DFT results

DFT (r2SCAN) run on lead hafnium oxide (Pb₃HfO₈) (space group P4̄2₁m) finished: cell volume per atom = 13.7 Å^3/atom
DFT (r2SCAN) run on Tl₂GeO₃ (space group Cc) finished: cell volume per atom = 18.6 Å^3/atom